{"formula": "chalcopyrite CuGaSe2", "xc": "DFT (PBEsol)", "enthalpy of formation [eV/atom]": -0.5, "observed": "formation enthalpy -316.6 kJ/mol"}
{"formula": "Zr5Ti3Cd4Au4", "sg": "Pm", "xc": "BEEF-vdW", "remark": "doubtful: it includes the strain energy of another functional's geometry", "enthalpy of formation [eV/atom]": -0.2}
{"formula": "Ni7As2Te", "sg": "I4/mmm", "xc": "r2SCAN meta-GGA", "enthalpy of formation [eV/atom]": -0.1}
{"formula": "Sn3P2Se6", "sg": "P-3", "xc": "r2SCAN meta-GGA", "enthalpy of formation [eV/atom]": -0.2}
{"formula": "SiSSe", "sg": "P21/c", "xc": "SevenNet-l3i5+D3(BJ) (machine-learned potential)", "enthalpy of formation [eV/atom]": -0.6}
{"formula": "Sr5SnSe6", "sg": "C2/m", "xc": "HSE06 hybrid DFT", "remark": "doubtful: it includes the strain energy of another functional's geometry", "enthalpy of formation [eV/atom]": -1.9}
{"formula": "Ti3Mo5", "sg": "Im-3m", "xc": "DFT (PBEsol)", "enthalpy of formation [eV/atom]": -0.1}
{"formula": "Sr3Tl6AsP5", "sg": "Cm", "xc": "DFT (PBEsol)", "enthalpy of formation [eV/atom]": -0.4}
{"formula": "Ti3Al7", "sg": "C2/m", "xc": "HSE06 hybrid DFT", "remark": "doubtful: it includes the strain energy of another functional's geometry", "enthalpy of formation [eV/atom]": -0.5}
{"formula": "Ta2WTe3S3", "sg": "Cm", "xc": "SG4", "remark": "doubtful: it includes the strain energy of another functional's geometry", "enthalpy of formation [eV/atom]": -0.6}
{"formula": "Zn4Ge4TeSe3", "sg": "P3m1", "xc": "MACE-MPA-0 (machine-learned potential)", "enthalpy of formation [eV/atom]": 0.0}
{"formula": "Mg4Zn3O7", "sg": "I4/mmm", "xc": "r²SCAN+D3(BJ)-ATM", "enthalpy of formation [eV/atom]": -2.4}